First-principles data

When the surface reaction CH₃NC(CH₂)NCH₃* → CH₃NC(CH₂)NCH₂* + H* over θ-CuAl₂(101) (Al/Cu termination) is calculated with RPBE//rev-vdW-DF2, the activation energy from the adsorbed reactant is 1.12 eV.
When the etch step (*Ge)Ge(OH)3 + HF(g) → *GeH + GeF(OH)3(g) (HF breaking the last Ge-Ge back bond; once the site has reacted with 2 H2O) on H-terminated Ge(111) (one H per surface Ge atom) (1.25 nm² cell) is calculated with r²SCAN+rVV10 (remark: may include the relief of strain in an etched pit), the zero-point vibrational energy (ZPVE) correction to the reaction energy, with reactants and products at infinite separation is -0.03 eV.
When Li-Ti co-doped wurtzite GaN with 2.08% Li and 4.17% Ti on the cation sites (stress-free, one quasi-random Ga45Ti2LiN48 cell, lowest unconstrained path found for polarization reversal in 48 formula units) is calculated with r2SCAN meta-GGA (remark: not checked against measurements), the ΔE_sw (switching barrier) is 106.0 meV per formula unit.
When the reaction Hf(N(CH3)2)2(Cp)* → Hf(N(CH3)2)(Cp)* + N(CH3)2* on Si-terminated HfSi(210) (axes b < c < a) is calculated with r²SCAN+rVV10//rev-vdW-DF2 (remark: this method puts whole depositions too far uphill), the reaction energy at infinite separation of the adsorbed species is 0.54 eV.
We ran r²SCAN+rVV10 on Be-Ge co-doped wurtzite GaN with 16.7% Be and 16.7% Ge on the cation sites (stress-free, one quasi-random Ga32Be8Ge8N48 cell, single domain) and found that its clamped-ion term e33^(0) is -0.82 C/m2, its e33, ionic part is 1.43 C/m2 and its unrelaxed-ion elastic constant C33 is 486 GPa.
We ran LAK on r²SCAN geometries on an O atom (bonded to 4 Zn; 3.00 Å from the defect) at an O vacancy holding one H (charge -1; as H on metal; the missing O was bonded to 1 Ga and 2 Zn; nearest metals Ga at 1.6 Å, Zn at 1.7 Å, Zn at 2.3 Å, Zn at 3.1 Å and Zn at 3.2 Å) in amorphous multicomponent oxide with In, Ga and Zn cations in a mole ratio of 1:1:4 (remark: such values missed their lab check; a learned potential made the glass; metals trap two of the electrons, and in HSE06 such forms are almost never as stable as charge +1) and found that its C_Q (e²qQ/h) of ¹⁷O is -1.97 MHz.
When an ordered monolayer of the alcohol C12H26O (R-OH → RO* + ½ H2, R = dodecyl) on unmodified iridium (111) (3.93 molecules per nm², 1 per cell) is calculated with rev-vdW-DF2 (remark: not checked against measurements; a thicker slab probably binds a little more strongly), the energy change per molecule on reaction of the gas with the uncoated surface (negative if energy is released) is -1.01 eV and the SAM formation energy per area vs the unfunctionalized surface and gas-phase precursor (favorable when negative) is -4.0 eV/nm².
We ran LAK on r²SCAN geometries on an In atom (bonded to 5 O; 3.95 Å from the defect) at an O vacancy (charge 0; the missing O was bonded to 2 In and 1 Ga; nearest metals In at 1.7 Å, Ga at 1.8 Å, In at 2.6 Å, Zn at 3.7 Å and Ga at 3.8 Å) in amorphous multicomponent oxide with In, Ga and Zn cations in a mole ratio of 10:1:1 (remark: such values missed their lab check, which had only other elements; a learned potential made the glass) and found that its C_Q(¹¹⁵In) is -187 MHz.
When the band of the O-H stretch of weakly hydrogen-bonded OH bonded to two Hf (the higher in wavenumber of 2 such; 2 modes per cell) at the reacting site after the step O-H* + HfCl4 → O-HfCl3* + HCl on amorphous HfO₂ surface with 6.7 OH groups per nm² (1.2 nm² cell) is calculated with r²SCAN+rVV10 (remark: one small patch, and a learned potential made the glass; the product may have lower forms), the ⟨d⟩ of the stretching bonds is 0.965 Å, the Cartesian force constant of the bonded pair projected onto the bond axis is 47.7 eV/Å² and the d_HB(H···Cl/O) is 2.57 Å.
When interstitially incorporated Ru in amorphous Ti₃₇Al₂₇C₃₆ (relaxed from the largest voids, mean over sites) is calculated with r2SCAN meta-GGA (remark: this method missed its lab check; a learned potential made the glass; the glass settled further at some sites; single hops understate the barrier to diffusion), the solution energy at the easiest hop's saddle against bulk Ru is 0.04 eV.
When an Al atom (bonded to 1 Ga at 2.39 Å and 3 As at 2.46 to 2.47 Å; bonded to the added Ga; 3.5 Å into the Al0.25Ga0.75As from the interface) at Ga on As's site (charge -2; 5.0 Å into the Al0.25Ga0.75As from the interface) in a stack of coherent epitaxial film of Al₀.₂₅Ga₀.₇₅As on the (001) surface of GaAs is calculated with PBEsol ΔSCF on HSE06 geometries (remark: atoms' shifts narrowly missed their lab check; one small model of the interface; the alloy is an ordered stand-in; the frozen core made Al's shifts 12% off in test molecules), the Al 2p binding energy shift referenced to the average in the interior of defect-free Al₀.₂₅Ga₀.₇₅As is -1.13 eV, the Al 2p core-level shift in the initial-state approximation, relative to the average for atoms inside the Al₀.₂₅Ga₀.₇₅As in the absence of the defect is -1.08 eV and the screening part of ΔBE(Al 2p) vs. avg. BE inside defect-free Al₀.₂₅Ga₀.₇₅As is -0.05 eV.
When an N atom (bonded to 2 C and Si, and to Si of the surface) of intact adsorbed SiMe3(NMe2) on bare β-Si₃N₄ (10-10) surface (coverage 0.76 per nm²) is calculated with r²SCAN on r²SCAN+rVV10 geometries (remark: a bond of the surface opens), the Bader atomic charge q(N) in the electronic ground state is -1.61 e, the Q_Bader of N (final state, incl. core-hole charge) is -1.38 e and the Bader electron gain ΔN of the adsorbate in response to core ionization (overestimates the transferred charge) is 0.16.
When Sc on Cu's site in Cu2O [Pn-3m] (in the growth that favours it most, with chemical potentials relative to the elements of -7.3 eV for Sc and 0 eV for Cu) is calculated with r²SCAN with HSE06 band edges (remark: not checked against measurements), the E_f(q = +2, E_F = E_VBM) is 2.09 eV, the E_f(q = +1, E_F = E_VBM) is 3.60 eV, the E_f(q = 0, E_F = E_VBM) is 5.42 eV and the energy of defect formation with the Fermi level at the gap centre is 4.12 eV.
We ran r²SCAN with half a core hole on an O atom (neighbours Ga at 1.84 Å (which has 4 O), Ga at 1.94 Å (5 O), Zn at 2.03 Å (5 O), Zn at 2.15 Å (5 O)) in amorphous Ga-Zn oxide (Ga:Zn = 2:1) (defect-free, quenched sample 2, 1 eV broadening, energy scale calibrated to ZnO's measured peak) (remark: such values missed their lab check; a learned potential made the glass) and found that its O K-edge absorption onset at a cross section of 0.25 Mb is 532.80 eV, its absorption-weighted mean photon energy ⟨E⟩ at the O K edge from 528 to 548 eV is 539.51 eV, its X-ray absorption peak energy E_p (O K edge, 1st of 3 peaks) is 535.1 eV, its O K-edge XAS peak position (peak 2 of 3) is 537.1 eV and its O K-edge absorption peak energy (3rd of 3 peaks) is 542.4 eV.
We ran r²SCAN+rVV10 on the reaction Si2H6(g) + H* → Si2H5* + H2(g) (exchange with a surface group; the molecule's Si atom gives one of its own H atoms to the leaving group, and takes the surface's) at a surface Sn atom next to Ge on H-terminated Ge(001)-(2×1) (2.56 nm² cell) (remark: not checked against measurements) and found that its E_ads before reaction (negative = bound) is -0.35 eV, its net reaction energy including product desorption, from separated reactants to separated products is -0.54 eV, its reaction energy excluding product desorption (separated reactants to adsorbed products) is -0.59 eV and its E_des (product) is 0.05 eV.
We ran HSE06 hybrid DFT on Al on Si's site next to Se on Si's site in diamond cubic Si [Fd-3m] (in its lowest form at each charge) and found that its lowest of the three principal elastic dipole components, charge +1, Fermi level pinned to the VBM (positive = lattice dilation) is 4.9 eV, its elastic dipole tensor, middle principal component, q = +1, E_F at VBM, positive if the defect expands the lattice is 6.1 eV and its largest principal elastic dipole component, q = +1, Fermi level referenced to and set at the VBM (positive sign for lattice dilation) is 6.1 eV.
When the calcium–phosphorus complex (Ca_Ga–P_N) in gallium nitride (charge 0, spin 1/2, about C3v symmetry, nucleus: Ca with 4 N at 2.18 to 2.58 Å and 1 P at 2.61 Å, part of the defect, 2.61 Å from the atom with the most spin) is calculated with r²SCAN on HSE06 geometries (remark: the isotropic part lacks core polarization), the isotropic ⁴³Ca hyperfine coupling a is -19.4 MHz and the anisotropic ⁴³Ca hyperfine constant b (A∥ = a + 2b) is -5.46 MHz.
When nickel incorporated on the niobium sublattice in niobium carbide [No. 225] is calculated with r2SCAN meta-GGA (remark: not checked against measurements), the Ni impurity formation energy, referenced to bulk Ni and bulk Nb is 3.92 eV.
We ran HSE06 on r²SCAN geometries on the C vacancy at the undissociated screw dislocation in silicon carbide [No. 216] (Burgers vector 1/2⟨110⟩, line along ⟨110⟩, core structure: glide set, reconstructed with a double period, one defect per 12.3 Å of line) (remark: the same calculation in r2SCAN missed its lab check in Si; may include the metastable core's own relaxation) and found that its defect–dislocation binding energy at E_F = E_V + 0.49 eV, positive for attraction is 2.17 eV and its defect–dislocation binding energy at E_F = E_V + 2.23 eV, positive for attraction is 3.34 eV.
When the gas-phase dissociative ionization e⁻ + Zr(OMe)4(PH3) → Zr(OMe)4 + PH3⁺ + 2 e⁻ is calculated with B2GP-PLYP-D3(BJ)//ωB97X-D3(BJ) (remark: not checked against measurements), the thermochemical onset at 0 K is 9.84 eV.
We ran r²SCAN-D4//ωB97X-D3(BJ) on the gas-phase ion-pair formation e⁻ + Ga(NMe2)3 → Ga(NMe2)2⁻ + NMe2⁺ (rearranged) + e⁻ (remark: not checked against measurements) and found that its thermochemical onset at 0 K is 7.27 eV.
When vanadium incorporated on the titanium sublattice in rutile titanium dioxide [No. 136] (charge -1, spin 1, about D2h symmetry, nucleus: Ti with 6 O at 1.92 to 2.02 Å, 3.54 Å from the atom with the most spin, mean of 4 alike) is calculated with PBEsol on HSE06 geometries, the N↑ − N↓ in the atom's Voronoi cell is 0.040 electrons.
When the intermediate in the aqueous cleavage of the Si-O bond of Si(OH)2-O in the ring Si(OH)2O(SiH2O)4 (a cluster model of SiO2) by HF2⁻ (3 further explicit waters, etchant at 1 mol/L, associative path; at this point: adduct) is calculated with ωB97M-V/SMD//B3LYP-D4, the WBI(Si–O_leaving) is 0.54, the partial charge on the central Si from IAO population analysis is 1.90 e, the IAO partial charge of the leaving oxygen atom is -1.00 e and the Wiberg bond order of the new Si–F bond is 0.46.
We ran rev-vdW-DF2 on CH₂NH₂ on Pt(111) and found that its nearest surface Pt distance from adsorbate C is 2.07 Å, its nearest surface Pt distance from adsorbate N is 2.13 Å, its C–H bond length in the adsorbate is 1.10 Å, its C–N bond length in the adsorbate is 1.48 Å and its N–H bond length in the adsorbate is 1.02 Å.